First-principles data

At the r2SCAN meta-GGA level, FrK₂Ag₃Bi₂ (R3̄m, rhombohedral) shows a ΔEf of -0.3 eV/atom. According to PET-OMAD-S (machine-learned potential), Cs4ZnCd3As4 (I-42m) has a ΔEf of -0.4 eV/atom.